Calculated properties

monoclinic V2Ti3ZrC6 in C2/m was studied in r2SCAN, where its density of states within about 0.4 eV of the Fermi level equals 0.342 states/eV per atom.
Within PET-OMat-S (machine-learned potential), the (110) facet of tetragonal RuW2Ta3 in P4/mmm (9.0 Å slab) is found to have a surface energy of 2.8 J/m2.
Within HSEsol, a neutral Se vacancy in Sc2GeSe in R-3m (28-atom cell) is found to have a density of states within about 0.4 eV of the Fermi level of 0.231 states/eV per atom.
Rh substituting for Co in CoSn2 in I4/mcm (1 in 8) was studied in r2SCAN, where its lattice constant a equals 6.327 Å, its lattice constant c equals 5.468 Å, its mean distance from the doped site to its 10 nearest neighbours equals 2.771 Å and its change in volume per atom equals 1.242 %.
A neutral Ti vacancy in tetragonal Al4Co2TaTi in P4mm (supercell size: 32 atoms) was studied in PBEsol, where its density of states within about 0.4 eV of the Fermi level equals 0.740 states/eV per atom.
Within r2SCAN, WMnFe4 in F-43m is found to have a lattice constant a of 6.713 Å.
Neutral O at an interstitial site in orthorhombic Ga3In3P4As2 in Pmm2 (supercell size: 24 atoms) was studied in DD-RSH-CAM, where its calculated widest gap near the Fermi level equals 1.388 eV and its calculated gap between filled and empty levels equals 1.388 eV.
Within HSE06, the (110) facet of tetragonal MoW2Ge2Si4 in I4mm (4.6 Å slab) is found to have a density of states within about 0.2 eV of the Fermi level of 0.486 states/eV per atom.
The (100) facet of orthorhombic Zn4HgS4Se in Imm2 (3.9 Å slab) was studied in HSE06, where its calculated smallest direct gap equals 2.989 eV.
Within HSE06, monoclinic RuO2 in C2/m is found to have a density of states within about 0.4 eV of the Fermi level of 0.255 states/eV per atom.
Fe on the Ir site in monoclinic Ir2Ca3Ge4 in C2/m (site fraction 1/8) was studied in vdW-DF2, where its density of states within about 0.4 eV of the Fermi level equals 0.468 states/eV per atom.
Within LDA, monoclinic IrCoTa10 in C2/m is found to have a magnetic moment of 0.0 μB/atom.
Within HSE06+D3(BJ), neutral Li at an interstitial site in trigonal Sn4GeSe10 in P-3m1 (45-atom supercell, elemental reference states) (remark: doubtful: it includes the strain energy of another functional's geometry) is found to have a formation energy of -1.9 eV.
The (11-20) facet of trigonal Ir2HfSc2 in P-3m1 (8.9 Å slab) was studied in PBEsol, where its surface energy equals 1.8 J/m2.
Within r2SCAN+SOC, a neutral Y-on-Ag antisite in tetragonal AgPt2Y5 in I4/mcm (32-atom supercell, elemental reference states) is found to have a formation energy of 1.8 eV.
Neutral O at an interstitial site in tetragonal Mo2Ta3 in P4/mmm (supercell size: 40 atoms) was studied in SG4, where its density of states within about 0.4 eV of the Fermi level equals 0.764 states/eV per atom.
Bi on the Ti site in 1T-TiTe2 (site fraction 1/9) was studied in v2-sregTM, where its density of states within about 0.4 eV of the Fermi level equals 0.465 states/eV per atom.
Within HISS, a (101) film of Ag2In (about 8 Å thick ({610} on the underlying cubic axes)) is found to have a calculated band gap of 0.0 eV.
trigonal AlAg7Au3 in P3 was studied in r2SCAN, where its lattice constant a equals 5.716 Å and its lattice constant c equals 7.027 Å.
The (110) facet of cubic Zn2AgLa in Fm-3m (7.2 Å slab) was studied in r2SCAN, where its mean distance to the nearest neighbour equals 2.895 Å, its distance between the film's outermost nuclei equals 5.310 Å and its shortest distance between two atoms equals 2.842 Å.
Within SevenNet-l3i5 (machine-learned potential), orthorhombic CuAg4 in Pmmm is found to have a formation energy of 0.1 eV/atom.
Within PBEsol, Y3Bi2S in P-3m1 is found to have a density of states within about 0.2 eV of the Fermi level of 0.331 states/eV per atom, a shear modulus (Hill average) of 38.99 GPa, a Young's modulus (Hill average) of 98.54 GPa, an elastic constant C11 of 113.5 GPa, an elastic constant C12 of 36.30 GPa and an elastic constant C13 of 55.29 GPa.
The (101) facet of tetragonal Ga6Y in P4/nbm (11.6 Å slab) was studied in HISS (remark: doubtful), where its density of states within about 0.2 eV of the Fermi level equals 0.217 states/eV per atom.
Within PET-OMAD-S+D3(BJ) (machine-learned potential), Zn on the Al site (next to 1 As and 3 P) in monoclinic Al3Ga3P5As in P2 (site fraction 1/6) is found to have a substitution energy of 1.2 eV.
The (11-20) facet of hexagonal AgPdZr in P6_3/mmc (9.4 Å slab) was studied in PET-OMAD-S (machine-learned potential), where its surface energy equals 1.4 J/m2.
The (11-20) facet of rhombohedral Zn2STe in R3m (8.1 Å slab) was studied in PBEsol, where its ionization potential equals 5.5 eV.
MgScS2 in R-3m was studied in r2SCAN, where its density of states within about 0.2 eV of the Fermi level equals 0.425 states/eV per atom and its mean Fermi velocity equals 4.602 10⁵ m/s.
monoclinic Zn2Pd3Pt2 in C2/m was studied in mBEEF (remark: doubtful: it includes the strain energy of another functional's geometry), where its formation energy equals -0.3 eV/atom.
Nb4B2SnS in P-6m2 was studied in PET-MAD-S 1.6 (machine-learned potential), where its bulk modulus equals 154 GPa.
Within r2SCAN+rVV10, Ta substituting for Mn in MnSn2 in I4/mcm (1 in 8) is found to have a density of states within about 0.4 eV of the Fermi level of 0.581 states/eV per atom, a spin polarisation near the Fermi level of -20.51 %, a net spin moment of the cell of 20.1 μB and a largest spin moment on one atom of 3.433 μB.
The (110) facet of tetragonal Cu2V in I4/mmm (8.8 Å slab) was studied in r2SCAN+D3(BJ)-ATM, where its work function equals 4.4 eV.
Y2PtSi3 in P6/mmm was studied in HSE06, where its density of states within about 0.4 eV of the Fermi level equals 0.273 states/eV per atom.